{"formula": "CeAm2Po3", "sg": "Immm", "xc": "r²SCAN+rVV10", "resistivity times mean free path along worst axis [×10⁻¹⁶ Ω m²]": 107}
{"formula": "CaAg5Ga2", "sg": "Immm", "xc": "r2SCAN", "resistivity times mean free path along worst axis [×10⁻¹⁶ Ω m²]": 14.8}
{"formula": "Mg14SiBi", "sg": "P-6m2", "xc": "r2SCAN", "resistivity times mean free path along worst axis [×10⁻¹⁶ Ω m²]": 18.9}
{"formula": "BaMgInGa2", "sg": "I-4m2", "xc": "r2SCAN", "resistivity times mean free path along worst axis [×10⁻¹⁶ Ω m²]": 27.9}